| compound | symmetry | system | functional | remark | result |
|---|---|---|---|---|---|
| wurtzite AlN | - | Al-site Zr next to Al-site Zr ($\mathrm{Zr_{Al}}$–$\mathrm{Zr_{Al}}$), charge +1, spin 1/2, about Cs symmetry, nucleus: N with 3 Al at 1.87 to 1.89 Å and 1 Zr at 2.09 Å, 2.09 Å from the atom with the most spin, mean of 2 alike | r2SCAN on HSE06 geometries | in a test radical the isotropic part was over 25% off the all-electron value | ¹⁴N isotropic hyperfine coupling constant 9.34 MHz; dipolar hyperfine coupling T of ¹⁴N (A∥ = A$_{iso}$ + 2T) 1.87 MHz |
| h-BN | P63/mmc | Si on B's site next to a vacancy of N, at the measured lattice, charge +1, spin 1/2, about C2 symmetry, nucleus: N with 3 B at 1.42 to 1.47 Å, 1.42 Å from the atom with the most spin, mean of 2 alike | DD-PBE0 on HSE06 geometries | - | ¹⁴N isotropic hyperfine coupling constant 2.15 MHz; dipolar hyperfine coupling T of ¹⁴N (A∥ = A$_{iso}$ + 2T) 0.90 MHz; quadrupolar coupling constant C$_Q$ for nitrogen-14 -0.55 MHz; Voronoi spin population of the atom 0.005 electrons |
| wurtzite GaN | No. 186 | N-site P next to Ga-site Mg ($\mathrm{P_{N}}$–$\mathrm{Mg_{Ga}}$), charge 0, spin 1/2, about C3v symmetry, nucleus: N with 4 Ga at 1.95 to 1.96 Å, 3.26 Å from the atom with the most spin, mean of 3 alike | DD-PBE0 on HSE06 geometries | - | ¹⁴N isotropic hyperfine coupling constant 4.79 MHz; dipolar hyperfine coupling T of ¹⁴N (A∥ = A$_{iso}$ + 2T) 2.54 MHz; quadrupolar coupling constant C$_Q$ for nitrogen-14 0.36 MHz; Voronoi spin population of the atom 0.047 electrons |